According to r2SCAN, P substituting for Al at the coincidence interface of NiAl(110) with Ta-terminated WC-type TaN(0001) (one solute atom per 1.51 nm², matched at 13:20 surface cells, rotated by 16.1°, TaN strained by 1.5% and -0.6%) (remark: this method missed its lab check; an idealized interface, with no sites tried inside the TaN; the host has moments that may be an artifact; the conductor would break within itself first) has a Rice-Wang ΔW_sep per solute, solute retained on the cleaved NiAl surface (< 0 embrittling) of 0.56 eV and a solute effect on work of separation, ΔW_sep per unit area, solute on the NiAl cleavage surface of 0.06 J m⁻². According to HSE06-D3(BJ)//r2SCAN+rVV10, the etch step (*N)2(*NH)SiF + HF(g) → (*N)2SiF2···*NH2 (HF adding across the Si-N back bond (to *NH); biaxially strained by -4%) on β-Si₃N₄(0001) with 6.0 × 10¹⁴ NH₂/cm² and 6.0 × 10¹⁴ NH/cm² (1.38 nm² cell) has a theoretical Eg of the thin slab before reaction, surface states included of 4.19 eV, a slab HOMO energy vs. vacuum before the reaction step of -4.89 eV, an E_LUMO − E_vac of the slab before reaction of -0.70 eV, a theoretical band gap of the thin slab at the transition state, including surface states of 4.40 eV and a theoretical energy gap Eg of the thin slab with its surface states after reaction, before product desorption of 4.24 eV. At the PBEsol with a finer k-mesh on r2SCAN+rVV10 geometries level, WZ GaN(0001) between N-terminated MoN(0001) plates with no voltage across them (8 cation planes thick, NiAs-type MoN strained to fit the film, abrupt single-domain model) (remark: the same calculation in HSE06 missed its lab check; an electrode reconstructed; carriers spilled into the film in r2SCAN+rVV10, so barriers and fields reflect a pinned band edge, not the interface; in GaN, electron barriers came out too high and hole barriers too low) shows a Schottky barrier for electrons ΦBn (P away from the contact) of -0.84 eV, an electron barrier height for polarization directed toward the interface of 1.32 eV, a hole Schottky barrier height with polarization pointing away from the interface of 2.69 eV and a hole barrier Φh at the interface with positive bound polarization charge of 0.54 eV. At the r2SCAN on PBEsol geometries level, randomly distributed Al_Mo substitutional defects in cubic Mo₃Al [Pm-3n, cubic] (3.1 per 100 lattice sites, or 4% of the Mo sites) shows a rough proportion of the projected density of states (PDOS) at the Fermi energy due to aluminum of 1 % and a rough proportion of the projected density of states (PDOS) at the Fermi energy due to molybdenum of 99 %.